Computed values

compound	functional	remark	result
NO group replacing one Se atom in a suspended 1T-PtSe2 monolayer	DFT-HSE06	depends on the cell's size; a hybrid suits the metal reservoir poorly; not checked against measurements	formation energy when neutral (from N2 gas, O2 gas and solid Se) 1.96 eV
free-standing 1T-HfSe2 monolayer with Co at the Hf site	rev-vdW-DF2	depends on the cell's size; a carrier spreads over the cell; a lower bound, as the guest's own compounds aren't counted; not checked against measurements	formation energy E_f of the neutral defect in the Hf-rich limit, relative to hcp Co 4.10 eV; formation energy E_f of the neutral defect in the Se-rich limit, relative to hcp Co 0.27 eV
substitutional Ti at the W site in a freestanding 2H-WS2 monolayer under a tensile biaxial strain of 2%	DFT-HSE06	not checked against measurements	neutral defect formation energy referenced to hcp Ti and bcc W -0.62 eV
free-standing 2H-WTe2 monolayer with an adsorbed F atom	r2SCAN+rVV10	not checked against measurements	ΔH_f(q = 0) vs F2 gas -1.35 eV